Calculations on Au at the Cd position (AuCd) in ordered Cd0.25Zn0.75S0.5Se0.5 [#8] (1 out of 4) with PET-OMat-S+D3(BJ) (machine-learned potential) yield an energy of substitution of 1.86 eV.
With r²SCAN+D3(BJ), we obtain for Ti at the Ta position (TiTa) (site 1 of 2) in monoclinic TaTe2 [#12] (1 out of 9) an electronic density of states near the Fermi level (within about 0.4 eV) of 0.418 states/eV per atom.
With r2SCAN, we obtain for the (001) surface of NpSb [Fm-3m] (18.4 Å film) an electronic density of states near the Fermi level (within about 0.2 eV) of 1.962 states/eV per atom, a spin polarization near the Fermi level of 97.66 % and a maximum site-projected spin moment of 3.804 μ_B.
Calculations on a neutral Ga vacancy defect (VGa) in Ba3AuGa [#69] (30 atoms per supercell) with r²SCAN+SOC yield an electronic density of states near the Fermi level (within about 0.4 eV) of 0.822 states/eV per atom.
Calculations on Co3Pt(100) surface [#139] (7.2 Å slab) with HSE06 (remark: doubtful: the cells may be in different spin or electronic states, so their differences needn't come from the stated change) yield a WF of 4.47 eV.
With r2SCAN, we obtain for W substituting for Ti in Ti2InGa [P4/mmm] (1 in 16) a cell length a of 2.894 angstrom, a c lattice constant of 8.168 angstrom, an average distance from the dopant site to its 12 nearest neighbors of 2.876 angstrom and a relative change in volume per atom of -0.421 %.
With HSE06, we obtain for Li5SbO5 [C2/m] an average distance from Li to its 4 nearest neighbors of 2.025 angstrom.
Calculations on a neutral Pd vacancy defect (VPd) (site 3 of 5) in NbFePd14 [#123] (32 atoms per supercell) with r2SCAN (remark: doubtful) yield a net spin magnetic moment per cell of 9.438 μ_B.
With r2SCAN, we obtain for La2Pt3AgSi4 [P-4m2] an electronic density of states near the Fermi level (within about 0.4 eV) of 0.398 states/eV per atom.
With rev-vdW-DF2, we obtain for a neutral Pt vacancy defect (VPt) (site 1 of 5) in ordered PtSe1.6Te0.4 [#156] (45 atoms per supercell) an electronic density of states near the Fermi level (within about 0.4 eV) of 0.336 states/eV per atom.
Calculations on an ultrathin sheet of VPdTe4 [#8] (1L) with PBEsol (remark: doubtful) yield a WF of 4.58 eV.
Calculations on Sn at the Al position (SnAl) in Ti5ZnAl2 [#12] (1 out of 8) with PBEsol (remark: doubtful: it relaxed to a cell whose proportions differ from the given one's by over 8%) yield an electronic density of states near the Fermi level (within about 0.4 eV) of 0.996 states/eV per atom.
With LDA, we obtain for S at the F position (SF) (next to 1 Sn) in Rb2PbSnF6 [#146] (1 out of 24) (remark: doubtful: it includes the strain energy of another functional's geometry) an energy of substitution of 3.75 eV.
Calculations on Ca2RhN2(001) surface [#139] (12.2 Å slab) with HSE06 yield an electronic density of states near the Fermi level (within about 0.2 eV) of 0.533 states/eV per atom.
With PBEsol+D3, we obtain for Ca6Si2SO [C2/m] a Debye temperature ΘD from the average sound velocity of 364.8 K.
With r2SCAN, we obtain for Se at the C position (SeC) in Ti3AlC [#166] (1 out of 7) an electronic density of states near the Fermi level (within about 0.4 eV) of 0.786 states/eV per atom.
With PET-OMAD-S (machine-learned potential), we obtain for Br substituting for S in Zr3N2S [P63/mmc] (1 in 6) an energy of substitution of 2.00 eV.
Calculations on CuGa3Ge [#152] with PBEsol yield a formation energy of -0.02 eV per atom.
With optPBE-vdW, we obtain for Hf2TaTiO8 [#21] a calculated Eg of 0.00 eV.
With PBEsol, we obtain for Mo at the Zr position (MoZr) (14-fold site) in Zr5Si3 [#69] (1 out of 20) an electronic density of states near the Fermi level (within about 0.4 eV) of 0.870 states/eV per atom.
Calculations on Pt on a lattice site (PtAu) (site 2 of 2) in Au [#12] (1 out of 27) with PBEsol (remark: doubtful) yield an electronic density of states near the Fermi level (within about 0.4 eV) of 0.263 states/eV per atom.
Calculations on a neutral Al vacancy defect (VAl) in AlTiTaO6 [#102] (36 atoms per supercell, pure elements as reference) with PBEsol (remark: doubtful) yield a formation energy of 12.08 eV.
With r2SCAN, we obtain for ordered Zr1.5Ti0.5CdAu [#11] a theoretical density of 9.679 g/cm^3, a ⟨dNN⟩ of 2.886 angstrom, a cell length a of 6.399 angstrom, a unit cell dimension b of 3.382 angstrom, a c lattice constant of 14.91 angstrom and an angle β between the conventional lattice vectors a and c of 90.08 °.
With PBEsol, we obtain for BaRa3F8 [Pm-3m] a bulk modulus B0 of 58 GPa.